When Ir2In3 (Immm) is calculated with r²SCAN, the density of states at the Fermi energy is 0.39 per eV per atom.
When Cu4AuSi (Imma) is calculated with r²SCAN, the density of states at the Fermi energy is 0.30 per eV per atom.
When Ca3Zn4Ga4 (Immm) is calculated with r²SCAN, the density of states at the Fermi energy is 0.40 per eV per atom.
When PuBrF (P4/nmm) is calculated with r2SCAN+U, the density of states at the Fermi energy is 0.15 per eV per atom.
We ran r²SCAN on CaY2S3 (Immm) and found that its density of states at the Fermi energy is 0.34 per eV per atom.
We ran r²SCAN on YRh2In (P4/mmm) and found that its density of states at the Fermi energy is 0.51 per eV per atom.
When LaPdGe2 (Cmcm) is calculated with r²SCAN, the density of states at the Fermi energy is 0.33 per eV per atom.
When Sr2NiCu3Sn4 (P-4m2) is calculated with r²SCAN, the density of states at the Fermi energy is 0.45 per eV per atom.
We ran r²SCAN on Ag3TeS (P-1) and found that its density of states at the Fermi energy is 0.25 per eV per atom.
We ran r2SCAN+rVV10 on Ca2AgSb (Fm-3m) and found that its density of states at the Fermi energy is 0.041 per eV per atom.
When Y4Mg5 (I4/mmm) is calculated with r²SCAN, the density of states at the Fermi energy is 0.62 per eV per atom.
When HoAl2 (Fd-3m) is calculated with r²SCAN, the density of states at the Fermi energy is 0.66 per eV per atom.
When YIrCu4 (F-43m) is calculated with r²SCAN, the density of states at the Fermi energy is 0.68 per eV per atom.
We ran r²SCAN on RhAuIn2 (P4/mmm) and found that its density of states at the Fermi energy is 0.47 per eV per atom.
When La2Ni3As4 (P-4m2) is calculated with r²SCAN, the density of states at the Fermi energy is 0.42 per eV per atom.
We ran r²SCAN on NiRh2Ir (P4mm) and found that its density of states at the Fermi energy is 1.04 per eV per atom.
We ran r²SCAN on TaRuIrPt (Pmmm) and found that its density of states at the Fermi energy is 0.36 per eV per atom.
When CaSc2Au3 (P4/mmm) is calculated with r²SCAN, the density of states at the Fermi energy is 0.60 per eV per atom.
We ran r²SCAN on Ti8CuC4 (C2/m) and found that its density of states at the Fermi energy is 0.58 per eV per atom.
When La2BiS (R-3m) is calculated with r2SCAN+rVV10, the density of states at the Fermi energy is 0.51 per eV per atom.
We ran r²SCAN on Y3Ir8B6 (Fmmm) and found that its density of states at the Fermi energy is 0.16 per eV per atom.
We ran r²SCAN on RhPd4Au (C2/m) and found that its density of states at the Fermi energy is 0.97 per eV per atom.
When Sc2TiTaN4 (P2/m) is calculated with r²SCAN, the density of states at the Fermi energy is 0.34 per eV per atom.
When K4Ce3VO8 (R-3m) is calculated with r2SCAN+U, the density of states at the Fermi energy is 0.67 per eV per atom.